We ran PBEsol on rescaled r2SCAN geometries on a freestanding 0.92-nm-thick (111)-oriented thin film of Al (Fm-3m, no. 225) (4 atomic layers) (remark: not checked against measurements) and found that its formation energy per atom relative to the parent bulk crystal at 0 K is 0.217 eV per atom and its excess energy per unit nominal surface area at 0 K is 1.00 J/m^2.
We ran optB88-vdW//rev-vdW-DF2 on Ta(NH3)Cl3(ads) on nitrogen-terminated ε-TaN(10-11) (remark: the same calculation in rev-vdW-DF2 missed its lab check) and found that its formation energy (reference phases: Ta(s), HCl(g), NH3(g), H2(g)) is -7.10 eV.
When O/RuAl(100) (Al-terminated surface) (1.4 O atoms/nm², most stable site) is calculated with RPBE on rescaled rev-vdW-DF2 geometries (remark: the same calculation in rev-vdW-DF2 missed its lab check on pure metals), the energy of adsorption per O atom from H2O gas with release of H2 gas (negative for an exothermic process) is -0.88 eV.
We ran ωB97M-V//ωB97X-D3(BJ) on the gas-phase dissociation SnMe(NMe2)2⁻ → SnMe(NMe2)⁻ + NMe2 (remark: not checked against measurements) and found that its D(0 K) is 2.57 eV.
We ran HSE06 ΔSCF on r2SCAN+rVV10 geometries on a surface Hf atom (bonded to 6 O, and to F of the adsorbate; 1.9 Å below the adsorbate-free surface's top heavy atom) beside intact adsorbed hexafluoroacetylacetone (enol) on hydroxylated monoclinic HfO2(-111), with 2.3 terminal OH and 2.3 bridging OH per nm² (coverage 0.76 per nm²) (remark: its lab check passed, but had no case like this; its calibration, in a metal, may not carry over; at best metastable, as a reacted form is lower; a bond of the surface opens; less sure for a transition metal in a compound) and found that its EB(Hf 4f7/2) (adsorbate-free surface E_vac = 0, calibrated to one experimental line) is 21.55 eV.
We ran r2SCAN + T-matrix and Boltzmann transport on a Ru-on-Ga substitution (Ru_Ga) in wurtzite GaN (P63mc, no. 186) (charge +1, no free-carrier scattering, averaged over directions) (remark: this method missed its lab check on dopants that give free carriers; the defect's scattering is probably a little low) and found that its critical defect concentration for a 10% drop in κL at 300 K is 1e+19 cm⁻³ and its critical defect concentration for a 50% drop in κL at 300 K is 1.7e+20 cm⁻³.
We ran r2SCAN on interstitial H at the coherent interface of C54 TiSi2(001) with O-terminated α-quartz SiO2(0001) (one solute atom per 0.59 nm², matched at 1:1 surface cells, rotated by 0.1°, SiO2 strained by -2.9% and -3.4%, with a the shortest axis and c the longest) (remark: this method missed its lab check; an idealized interface, with no sites tried inside the SiO2; the host has moments that may be an artifact; the conductor would break within itself first; the fracture surfaces are metastable; the bare oxygen-rich face may have a lower form) and found that its Rice-Wang ΔW_sep per solute, solute retained on the cleaved TiSi2 surface (< 0 embrittling) is -0.53 eV and its change in interfacial work of separation ΔW_sep per area, solute on the TiSi2 side after fracture is -0.14 J/m^2.
When the band of the rock of CH3 bonded to N (mixed with the rock of CH3 bonded to C; the lower in wavenumber of 2 such; 5 modes per cell) at the reacting site after the step N-H* + Hf(NEtMe)4 → N-Hf(NEtMe)3* + HNEtMe on β-Si3N4(0001) with 6.0 NH2/nm² and 6.0 NH/nm² (1.5 nm² cell) is calculated with r2SCAN+rVV10 (remark: not checked against measurements; the product may have lower forms), the surface-normal component of the infrared intensity per cell is 1.9 km/mol.
When interstitial H in 3C-SiC (F-43m) (3C polytype, charge +1, Cs symmetry, local vibrational mode: the 2nd highest of 2, a bend or wag of H across its bond to C) is calculated with HSE06 at r2SCAN's lattice, the harmonic vibrational frequency is 1007 cm-1.
We ran r2SCAN ΔSCF on an O atom (neighbours Zn at 1.99 Å (which has 4 O), In at 2.07 Å (5 O), In at 2.24 Å (6 O); 2.63 Å from the defect) at interstitial H (charge -1; as H on metal; nearest metals In at 1.7 Å, In at 2.1 Å, Zn at 2.5 Å, In at 3.2 Å and In at 3.4 Å) in a-InGaZnO (In:Ga:Zn = 2:1:1) (remark: not checked against measurements; a learned potential made the glass; usually not the lowest form at this charge; includes a lasting rearrangement of the glass; without the cell's charged background, about 0.2 eV higher per unit of positive charge) and found that its EB(O 1s) − ⟨EB(O 1s, defect-free film)⟩ is -0.93 eV.
When the reaction Hf(NMe2)4 → Hf(NMe2)3* + NMe2* (Hf(NMe2)4 = tetrakis(dimethylamido)hafnium) at a full inhibitor layer of acetic acid (bound by AcOH + OH* → C2H3O2* + H2O; 5.6 per nm²) on Cu2O(100) with 5.6 bridging OH per nm² (a model of copper's native oxide) (1.43 nm² cell, gas at 10 Pa) is calculated with transition-state theory on rev-vdW-DF2//r2SCAN+rVV10 (remark: not checked against measurements; a surface atom is drawn up, over an unknown barrier; from a constrained structure, not a true saddle; its electronic state is in doubt; with estimated vibrations), the log10 of the rate constant from the adsorbed state in s⁻¹ at 250 °C is -8.3.
When the removal of one iodine atom from an isolated GeHI3 molecule to leave GeHI2 is calculated with PBE0-D3(BJ)//ωB97X-D3(BJ) (remark: not checked against measurements), the bond cleavage energy at 0 K is 2.53 eV.